Crystal & Space group & Functional & Remark & Result \\
\hline
monolayer boron nitride stacked on monolayer gallium(II) sulfide & - & r2SCAN+rVV10 & - & binding energy per unit area 15.2 meV Å⁻²; d$_{int}$ 3.41 Å; interface dipole -0.127 eV \\
ML molybdenum disulfide contacted by silver(111) & - & r2SCAN+rVV10 & - & unrelaxed work of adhesion 0.724 J/m²; interlayer spacing at the contact 2.67 Å; contact work function 4.54 eV; change in E$_{vac}$ after adding the 2D layer 0.00879 eV \\
Mg4Te3Se & P-4m2 & r2SCAN+rVV10 & - & formation energy from the elements -1.12 eV per atom \\
beryllium carbide (111) contacted by calcium(111) & - & r2SCAN+rVV10 with HSE06 band edges & this method failed a lab check: a barrier's change between two metals on one substrate & electron Schottky barrier 0.475 eV; hole Schottky barrier 1.43 eV \\
silver(111) on a rhombohedral alumina(01$\bar{1}$2) substrate & - & r2SCAN+rVV10 & this method failed a lab check: work of separation & ideal work of separation (W$_{sep}$) 0.874 J/m² \\
BeV on amorphous SiO2 & - & r2SCAN with HSE06 band edges & a learned potential made the glass; doubtful & hole Schottky barrier 5.33 eV \\
cadmium telluride (110) on a vanadium pentoxide (001) substrate & - & r2SCAN+rVV10 & - & ideal work of separation (W$_{sep}$) 0.438 J/m²; shortest nearest-neighbor distance across the interface 2.33 Å; interface dipole -1.90 eV \\
platinum(110) on a strontium cyanamide (01$\bar{1}$2) substrate & - & r2SCAN+rVV10 & this method failed a lab check: work of separation & ideal work of separation (W$_{sep}$) 1.58 J/m² \\
Ca$_3$PN(100) on a silica(001) (I$\bar{4}$2d) substrate & - & r2SCAN+rVV10 & - & shortest nearest-neighbor distance across the interface 1.66 Å \\
thallium(0001) on a K-terminated potassium magnesium fluoride (001) substrate & - & r2SCAN+rVV10 & - & metal–substrate distance 3.28 Å \\
monolayer cadmium iodide stacked on monolayer PbFI & - & r2SCAN+rVV10 with HSE06 band edges & this method failed a lab check: barrier for holes & valence-band edge of PbFI above that of CdI$_2$ -0.300 eV \\
rubidium iodide (110) on a tin diselenide (0001) substrate & - & r2SCAN+rVV10 & - & ideal work of separation (W$_{sep}$) 0.214 J/m²; shortest nearest-neighbor distance across the interface 3.57 Å; interface dipole -0.405 eV \\